Relaxed structures from a DFT study of interstitial V at the Frank partial of interstitial type in Si (Fd-3m)

They can include metastable forms and reference structures, such as a clean host or a free molecule. Learned potentials proposed many of the starting structures, and made any amorphous part.

The defect in the dipole's cell (Si624V, charge +2, net moment 3 μB), relaxed in r2SCAN:
625
Lattice="20.0514 -20.3168 -0.0005 20.2121 20.3168 -0.0013 0 0 15.3992" pbc="T T T"
Si 25.363 -12.387 0.02
Si 18.649 -9.753 0.019
Si 14.114 -9.164 0.003
Si 20.898 -9.006 0.039
Si 14.132 -6.772 0.042
Si 25.556 6.787 0.041
Si 18.796 9.018 0.038
Si 25.577 9.178 0.002
Si 21.044 9.767 0.017
Si 14.334 12.397 0.018
Si 25.373 -10.044 0.058
Si 27.658 -9.516 0.102
Si 27.65 -7.133 0.119
Si 20.919 -6.656 0.079
Si 29.915 -6.555 0.129
Si 23.198 -5.968 0.1
Si 16.366 -5.898 0.067
Si 23.237 -3.593 0.14
Si 16.379 -3.518 0.118
Si 11.799 -2.814 0.12
Si 18.657 -2.738 0.128
Si 21.029 2.751 0.128
Si 27.883 2.828 0.117
Si 23.306 3.532 0.117
Si 16.448 3.604 0.14
Si 23.322 5.912 0.066
Si 16.491 5.979 0.1
Si 9.777 6.564 0.132
Si 18.77 6.667 0.079
Si 12.04 7.144 0.119
Si 12.036 9.526 0.102
Si 14.32 10.053 0.058
Si 29.927 -4.156 0.174
Si 25.523 -2.885 0.166
Si 18.705 -0.366 0.192
Si 20.979 0.379 0.192
Si 14.162 2.895 0.168
Si 9.76 4.166 0.177
Si 25.506 -0.464 0.279
Si 14.173 0.473 0.28
Si 11.914 -0.296 0.425
Si 27.764 0.307 0.418
Si 8.304 -1.341 1.47
Si 31.244 1.343 1.452
Si 6.016 -1.137 1.595
Si 33.688 -1.143 1.646
Si 33.506 1.196 1.611
Si 35.821 -2.035 1.717
V 35.781 0.42 1.696
Si 5.961 1.124 1.654
Si 3.853 1.96 1.738
Si 37.876 2.019 1.735
Si 22.109 18.34 1.729
Si 19.964 19.154 1.748
Si 19.79 -19.156 1.757
Si 17.566 -15.965 1.837
Si 6.39 -4.772 1.839
Si 8.506 -3.638 1.839
Si 31.175 3.66 1.839
Si 33.302 4.786 1.836
Si 22.14 15.999 1.834
Si 24.125 -16.057 1.869
Si 19.77 -15.197 1.854
Si 13.077 -13.2 1.867
Si 26.445 -13.247 1.945
Si 19.758 -12.864 1.898
Si 15.262 -12.227 1.887
Si 21.994 -12.14 1.919
Si 15.271 -9.869 1.925
Si 10.806 -9.578 1.891
Si 17.5 -9.015 1.947
Si 10.856 -7.198 1.887
Si 33.309 -4.74 1.899
Si 35.62 -4.325 1.875
Si 6.369 4.743 1.897
Si 28.832 7.211 1.886
Si 22.193 9.029 1.946
Si 28.884 9.59 1.89
Si 24.42 9.885 1.924
Si 17.709 12.149 1.919
Si 24.433 12.242 1.886
Si 19.943 12.876 1.897
Si 13.249 13.248 1.945
Si 26.615 13.219 1.865
Si 19.946 15.207 1.853
Si 28.739 -10.436 2.031
Si 22.01 -9.804 1.961
Si 24.286 -9.179 1.986
Si 30.994 -7.49 2.041
Si 24.304 -6.815 2.021
Si 17.516 -6.654 1.988
Si 26.585 -6.199 2.047
Si 12.976 -6.033 1.971
Si 19.778 -5.88 2.007
Si 12.966 -3.596 2.035
Si 19.808 -3.516 2.049
Si 15.225 -2.737 2.05
Si 24.459 2.75 2.049
Si 19.878 3.529 2.049
Si 26.718 3.611 2.033
Si 19.911 5.893 2.007
Si 26.712 6.047 1.969
Si 13.105 6.208 2.048
Si 22.172 6.668 1.987
Si 15.385 6.826 2.022
Si 8.697 7.501 2.042
Si 15.408 9.189 1.986
Si 17.683 9.813 1.961
Si 10.954 10.446 2.031
Si 26.615 -3.791 2.082
Si 28.896 -3.151 2.135
Si 22.096 -2.786 2.068
Si 22.118 -0.41 2.124
Si 17.567 0.422 2.124
Si 17.591 2.798 2.068
Si 10.791 3.157 2.136
Si 13.069 3.801 2.083
Si 15.301 -0.341 2.178
Si 24.383 0.355 2.177
Si 28.797 -0.714 2.424
Si 10.878 0.719 2.424
Si 8.829 -0.071 3.333
Si 30.848 0.076 3.357
Si 5.043 -1.931 3.543
Si 32.526 -1.587 3.591
Si 2.89 -1.16 3.647
Si 7.159 1.596 3.575
Si 34.623 1.947 3.559
Si 20.782 -18.332 3.686
Si 36.854 -1.146 3.665
Si 2.863 1.152 3.664
Si 36.865 1.211 3.725
Si 34.519 4.24 3.744
Si 18.941 18.347 3.663
Si 20.842 -15.991 3.776
Si 23.059 -15.255 3.797
Si 16.472 -15.214 3.77
Si 16.432 -12.891 3.81
Si 23.084 -12.942 3.842
Si 18.648 -12.092 3.827
Si 11.953 -10.234 3.817
Si 9.707 -6.545 3.802
Si 5.187 -4.22 3.755
Si 9.729 -4.154 3.787
Si 32.242 -3.878 3.824
Si 7.448 3.882 3.819
Si 29.955 4.166 3.792
Si 29.982 6.557 3.801
Si 32.118 7.717 3.797
Si 27.737 10.246 3.816
Si 21.053 12.107 3.826
Si 27.785 12.61 3.795
Si 16.615 12.942 3.843
Si 23.266 12.914 3.807
Si 23.233 15.235 3.766
Si 16.658 15.256 3.816
Si 18.868 16.003 3.771
Si 25.363 -12.387 3.87
Si 25.374 -10.043 3.909
Si 18.649 -9.752 3.868
Si 14.114 -9.164 3.854
Si 20.898 -9.005 3.889
Si 14.132 -6.772 3.892
Si 20.92 -6.655 3.929
Si 23.199 -5.967 3.95
Si 16.366 -5.898 3.917
Si 23.322 5.912 3.916
Si 16.491 5.979 3.95
Si 18.77 6.667 3.929
Si 25.556 6.787 3.891
Si 18.796 9.018 3.889
Si 25.577 9.178 3.852
Si 21.044 9.767 3.867
Si 14.32 10.052 3.909
Si 14.334 12.396 3.874
Si 27.659 -9.515 3.953
Si 27.651 -7.132 3.969
Si 29.916 -6.554 3.983
Si 29.927 -4.155 4.029
Si 23.238 -3.592 3.989
Si 16.379 -3.518 3.968
Si 25.525 -2.883 4.017
Si 11.799 -2.814 3.97
Si 18.656 -2.737 3.978
Si 18.706 -0.366 4.042
Si 20.98 0.379 4.042
Si 21.03 2.751 3.978
Si 27.884 2.828 3.968
Si 14.162 2.894 4.018
Si 23.307 3.532 3.967
Si 16.448 3.604 3.99
Si 9.76 4.166 4.027
Si 9.777 6.563 3.982
Si 12.04 7.144 3.969
Si 12.035 9.526 3.953
Si 25.511 -0.462 4.128
Si 14.172 0.473 4.13
Si 11.912 -0.297 4.275
Si 27.771 0.312 4.275
Si 8.303 -1.343 5.321
Si 31.404 1.36 5.329
Si 6.015 -1.138 5.446
Si 33.726 -1.122 5.519
Si 5.961 1.124 5.505
Si 33.692 1.135 5.479
Si 19.769 -19.155 5.595
Si 35.833 -1.947 5.585
Si 3.854 1.959 5.59
Si 22.09 18.343 5.574
Si 19.939 19.151 5.597
Si 24.124 -16.058 5.719
Si 17.57 -15.96 5.694
Si 19.771 -15.19 5.706
Si 13.084 -13.211 5.714
Si 19.76 -12.859 5.749
Si 15.263 -12.226 5.74
Si 10.806 -9.578 5.741
Si 10.856 -7.198 5.737
Si 6.389 -4.772 5.69
Si 35.624 -4.25 5.72
Si 8.506 -3.639 5.689
Si 37.849 2.019 5.654
Si 31.188 3.654 5.689
Si 6.368 4.743 5.747
Si 33.309 4.775 5.686
Si 28.833 7.209 5.737
Si 28.885 9.589 5.739
Si 24.432 12.242 5.736
Si 19.94 12.879 5.745
Si 26.615 13.219 5.715
Si 19.943 15.211 5.705
Si 22.136 16.002 5.683
Si 26.445 -13.248 5.795
Si 21.995 -12.136 5.77
Si 15.272 -9.869 5.775
Si 22.012 -9.802 5.811
Si 24.287 -9.177 5.836
Si 17.501 -9.015 5.797
Si 17.517 -6.654 5.838
Si 12.976 -6.033 5.82
Si 33.329 -4.734 5.751
Si 26.712 6.047 5.819
Si 22.173 6.668 5.837
Si 22.193 9.029 5.796
Si 15.407 9.189 5.836
Si 17.683 9.813 5.811
Si 24.42 9.885 5.774
Si 17.708 12.148 5.772
Si 13.249 13.256 5.797
Si 28.739 -10.436 5.881
Si 30.997 -7.49 5.892
Si 24.305 -6.814 5.871
Si 26.586 -6.197 5.897
Si 19.779 -5.879 5.857
Si 26.618 -3.789 5.933
Si 12.966 -3.596 5.885
Si 19.809 -3.516 5.899
Si 22.097 -2.785 5.917
Si 15.225 -2.737 5.9
Si 24.461 2.75 5.899
Si 17.591 2.798 5.918
Si 19.878 3.53 5.899
Si 26.72 3.611 5.885
Si 13.069 3.8 5.933
Si 19.911 5.893 5.857
Si 13.105 6.208 5.897
Si 15.385 6.825 5.872
Si 8.696 7.5 5.892
Si 10.954 10.446 5.881
Si 28.897 -3.145 5.988
Si 22.12 -0.409 5.974
Si 15.301 -0.341 6.027
Si 17.566 0.422 5.974
Si 24.386 0.355 6.027
Si 10.791 3.156 5.987
Si 28.811 -0.706 6.272
Si 10.877 0.717 6.276
Si 8.826 -0.072 7.183
Si 30.862 0.084 7.185
Si 5.034 -1.931 7.39
Si 32.523 -1.59 7.435
Si 7.157 1.596 7.425
Si 34.661 1.95 7.418
Si 20.767 -18.337 7.532
Si 2.879 -1.161 7.492
Si 36.851 -1.152 7.507
Si 2.851 1.152 7.509
Si 36.803 1.158 7.52
Si 18.934 18.346 7.528
Si 20.839 -15.995 7.626
Si 23.056 -15.257 7.646
Si 16.464 -15.213 7.624
Si 5.185 -4.22 7.604
Si 9.729 -4.155 7.637
Si 29.96 4.165 7.638
Si 34.512 4.238 7.606
Si 32.12 7.712 7.643
Si 27.785 12.609 7.645
Si 23.23 15.237 7.615
Si 16.648 15.269 7.648
Si 18.864 16.005 7.624
Si 16.433 -12.893 7.661
Si 23.082 -12.944 7.691
Si 25.361 -12.388 7.72
Si 18.647 -12.091 7.678
Si 11.955 -10.238 7.664
Si 18.65 -9.751 7.718
Si 14.113 -9.165 7.703
Si 20.899 -9.005 7.739
Si 14.132 -6.772 7.742
Si 9.708 -6.547 7.653
Si 32.241 -3.878 7.671
Si 7.447 3.882 7.669
Si 29.983 6.555 7.65
Si 25.556 6.787 7.741
Si 18.796 9.018 7.74
Si 25.577 9.178 7.702
Si 21.044 9.768 7.717
Si 27.738 10.245 7.666
Si 21.052 12.108 7.675
Si 14.335 12.397 7.721
Si 23.264 12.916 7.656
Si 16.613 12.955 7.69
Si 25.373 -10.045 7.758
Si 27.657 -9.517 7.803
Si 27.65 -7.135 7.819
Si 20.92 -6.654 7.779
Si 29.913 -6.555 7.832
Si 23.199 -5.967 7.799
Si 16.366 -5.899 7.767
Si 23.239 -3.591 7.839
Si 16.379 -3.518 7.817
Si 11.798 -2.815 7.82
Si 18.656 -2.737 7.828
Si 21.03 2.751 7.827
Si 27.889 2.827 7.818
Si 23.307 3.533 7.817
Si 16.448 3.604 7.84
Si 23.323 5.912 7.766
Si 16.491 5.979 7.8
Si 9.776 6.563 7.832
Si 18.769 6.668 7.779
Si 12.04 7.144 7.819
Si 12.036 9.526 7.803
Si 14.319 10.054 7.759
Si 29.929 -4.158 7.877
Si 25.526 -2.883 7.867
Si 18.705 -0.366 7.891
Si 20.98 0.379 7.89
Si 14.162 2.894 7.867
Si 9.759 4.166 7.877
Si 25.515 -0.462 7.978
Si 14.173 0.472 7.98
Si 11.914 -0.297 8.126
Si 27.775 0.311 8.123
Si 8.296 -1.343 9.169
Si 31.387 1.356 9.172
Si 6.008 -1.138 9.294
Si 33.671 1.145 9.312
Si 35.841 -1.955 9.43
Si 33.737 -1.115 9.354
Si 5.954 1.124 9.353
Si 3.845 1.958 9.436
Si 37.831 1.99 9.43
Si 22.092 18.345 9.429
Si 19.946 19.157 9.447
Si 19.758 -19.15 9.451
Si 17.568 -15.986 9.535
Si 6.388 -4.772 9.538
Si 8.504 -3.639 9.538
Si 31.186 3.652 9.538
Si 33.302 4.786 9.538
Si 22.135 16.004 9.533
Si 24.123 -16.059 9.568
Si 19.762 -15.195 9.553
Si 13.08 -13.205 9.568
Si 26.443 -13.249 9.644
Si 19.759 -12.864 9.597
Si 15.261 -12.224 9.588
Si 21.993 -12.138 9.619
Si 15.272 -9.868 9.625
Si 10.809 -9.584 9.591
Si 17.5 -9.014 9.646
Si 10.857 -7.203 9.587
Si 33.327 -4.737 9.597
Si 35.622 -4.253 9.567
Si 6.366 4.742 9.597
Si 28.835 7.208 9.586
Si 22.192 9.03 9.645
Si 28.886 9.587 9.589
Si 24.42 9.886 9.623
Si 17.705 12.153 9.618
Si 24.431 12.243 9.585
Si 19.94 12.879 9.596
Si 26.614 13.219 9.564
Si 13.248 13.255 9.645
Si 19.942 15.209 9.552
Si 28.738 -10.438 9.731
Si 22.011 -9.803 9.661
Si 24.287 -9.178 9.685
Si 30.996 -7.492 9.74
Si 24.305 -6.814 9.721
Si 17.517 -6.653 9.688
Si 26.585 -6.198 9.747
Si 12.976 -6.034 9.67
Si 19.779 -5.879 9.707
Si 12.966 -3.597 9.735
Si 19.809 -3.516 9.749
Si 15.225 -2.737 9.75
Si 24.461 2.75 9.748
Si 19.878 3.53 9.748
Si 26.72 3.61 9.732
Si 19.911 5.893 9.707
Si 26.714 6.046 9.669
Si 13.105 6.208 9.747
Si 22.172 6.669 9.687
Si 15.385 6.826 9.722
Si 8.695 7.499 9.741
Si 15.407 9.19 9.686
Si 17.682 9.817 9.66
Si 10.953 10.445 9.731
Si 26.619 -3.79 9.782
Si 28.897 -3.146 9.835
Si 22.096 -2.785 9.767
Si 22.118 -0.41 9.822
Si 17.567 0.422 9.824
Si 17.591 2.798 9.767
Si 10.791 3.156 9.836
Si 13.069 3.8 9.783
Si 15.302 -0.341 9.877
Si 24.383 0.355 9.873
Si 28.81 -0.706 10.125
Si 10.876 0.717 10.125
Si 8.824 -0.071 11.03
Si 30.863 0.084 11.033
Si 5.036 -1.931 11.243
Si 32.525 -1.591 11.263
Si 2.881 -1.161 11.346
Si 36.799 1.159 11.316
Si 7.153 1.597 11.272
Si 34.653 1.946 11.257
Si 20.774 -18.337 11.375
Si 36.849 -1.151 11.351
Si 2.856 1.152 11.363
Si 18.933 18.346 11.375
Si 20.84 -15.995 11.471
Si 23.056 -15.257 11.495
Si 16.464 -15.215 11.458
Si 16.432 -12.895 11.506
Si 23.082 -12.944 11.54
Si 18.646 -12.092 11.525
Si 11.955 -10.239 11.52
Si 9.708 -6.546 11.501
Si 5.185 -4.22 11.454
Si 9.729 -4.155 11.485
Si 32.241 -3.877 11.517
Si 7.447 3.882 11.518
Si 29.958 4.165 11.484
Si 34.512 4.235 11.452
Si 29.983 6.555 11.502
Si 32.121 7.711 11.499
Si 27.738 10.245 11.515
Si 21.052 12.108 11.524
Si 27.785 12.609 11.494
Si 23.264 12.916 11.506
Si 16.613 12.954 11.54
Si 23.231 15.237 11.463
Si 16.648 15.268 11.493
Si 18.864 16.005 11.471
Si 25.361 -12.388 11.57
Si 25.372 -10.045 11.608
Si 18.649 -9.752 11.567
Si 14.113 -9.165 11.554
Si 20.898 -9.005 11.588
Si 14.132 -6.773 11.592
Si 20.919 -6.655 11.628
Si 23.198 -5.968 11.649
Si 16.366 -5.899 11.617
Si 23.323 5.912 11.615
Si 16.491 5.98 11.649
Si 18.769 6.669 11.628
Si 25.556 6.787 11.59
Si 18.796 9.02 11.588
Si 25.577 9.178 11.551
Si 21.044 9.768 11.567
Si 14.319 10.055 11.609
Si 14.334 12.398 11.569
Si 27.657 -9.517 11.652
Si 27.649 -7.135 11.668
Si 29.914 -6.557 11.679
Si 29.928 -4.16 11.724
Si 23.238 -3.592 11.689
Si 16.379 -3.518 11.668
Si 25.523 -2.884 11.715
Si 11.799 -2.815 11.669
Si 18.657 -2.738 11.678
Si 18.706 -0.366 11.741
Si 20.98 0.379 11.74
Si 21.03 2.751 11.677
Si 27.886 2.827 11.667
Si 14.162 2.895 11.717
Si 23.307 3.532 11.666
Si 16.448 3.604 11.689
Si 9.758 4.165 11.727
Si 9.776 6.563 11.681
Si 12.04 7.144 11.669
Si 12.035 9.526 11.652
Si 25.505 -0.463 11.825
Si 14.173 0.473 11.829
Si 11.915 -0.296 11.975
Si 27.76 0.312 11.964
Si 8.303 -1.341 13.018
Si 31.402 1.36 13.021
Si 6.016 -1.137 13.143
Si 33.723 -1.124 13.191
Si 5.959 1.124 13.205
Si 33.693 1.133 13.164
Si 37.86 2.022 13.193
Si 19.776 -19.155 13.301
Si 35.83 -1.948 13.272
Si 3.852 1.959 13.287
Si 22.091 18.344 13.282
Si 19.941 19.152 13.296
Si 24.124 -16.058 13.417
Si 17.57 -15.961 13.378
Si 19.771 -15.191 13.401
Si 13.085 -13.214 13.422
Si 19.759 -12.861 13.446
Si 15.263 -12.228 13.436
Si 10.806 -9.578 13.44
Si 10.856 -7.198 13.437
Si 6.39 -4.772 13.388
Si 33.329 -4.732 13.444
Si 35.626 -4.251 13.415
Si 8.506 -3.638 13.387
Si 31.185 3.654 13.386
Si 6.368 4.743 13.447
Si 33.307 4.772 13.388
Si 28.833 7.21 13.434
Si 28.885 9.589 13.439
Si 24.432 12.242 13.434
Si 19.94 12.879 13.447
Si 26.615 13.219 13.414
Si 19.943 15.21 13.399
Si 22.137 16.002 13.383
Si 26.444 -13.248 13.494
Si 21.995 -12.138 13.468
Si 15.272 -9.87 13.475
Si 22.011 -9.803 13.51
Si 24.286 -9.179 13.535
Si 17.501 -9.016 13.496
Si 17.516 -6.654 13.538
Si 12.976 -6.033 13.52
Si 26.712 6.047 13.519
Si 22.173 6.668 13.536
Si 22.192 9.029 13.495
Si 15.407 9.189 13.534
Si 17.682 9.815 13.51
Si 24.42 9.885 13.473
Si 17.707 12.151 13.466
Si 13.249 13.257 13.493
Si 28.739 -10.436 13.58
Si 30.997 -7.49 13.589
Si 24.303 -6.816 13.571
Si 26.583 -6.2 13.596
Si 19.778 -5.88 13.557
Si 26.613 -3.794 13.631
Si 12.966 -3.596 13.584
Si 19.808 -3.517 13.599
Si 22.096 -2.786 13.617
Si 15.226 -2.736 13.599
Si 24.459 2.75 13.598
Si 17.591 2.798 13.617
Si 19.878 3.53 13.598
Si 26.718 3.611 13.58
Si 13.069 3.801 13.633
Si 19.911 5.893 13.556
Si 13.105 6.208 13.597
Si 15.385 6.826 13.571
Si 8.696 7.5 13.591
Si 10.954 10.446 13.58
Si 28.891 -3.153 13.68
Si 22.117 -0.41 13.673
Si 15.302 -0.341 13.727
Si 17.567 0.422 13.674
Si 24.382 0.355 13.724
Si 10.791 3.157 13.686
Si 28.782 -0.716 13.956
Si 10.879 0.718 13.974
Si 30.83 0.068 14.848
Si 8.829 -0.071 14.881
Si 5.043 -1.931 15.091
Si 32.511 -1.584 15.102
Si 36.897 1.219 15.108
Si 7.159 1.597 15.123
Si 34.66 1.938 15.121
Si 20.776 -18.333 15.228
Si 2.89 -1.16 15.192
Si 36.857 -1.151 15.183
Si 2.858 1.153 15.212
Si 18.944 18.347 15.239
Si 20.841 -15.992 15.322
Si 23.059 -15.256 15.345
Si 16.468 -15.218 15.313
Si 5.187 -4.22 15.304
Si 9.729 -4.153 15.336
Si 29.954 4.169 15.329
Si 34.515 4.23 15.311
Si 32.118 7.718 15.343
Si 27.785 12.61 15.344
Si 23.233 15.235 15.312
Si 16.656 15.262 15.331
Si 18.869 16.002 15.324
Si 16.432 -12.895 15.357
Si 23.083 -12.942 15.39
Si 18.647 -12.094 15.376
Si 11.954 -10.233 15.366
Si 9.707 -6.544 15.352
Si 32.242 -3.876 15.366
Si 7.448 3.882 15.368
Si 29.981 6.56 15.351
Si 27.737 10.246 15.365
Si 21.053 12.107 15.374
Si 16.614 12.947 15.39
Si 23.266 12.914 15.356
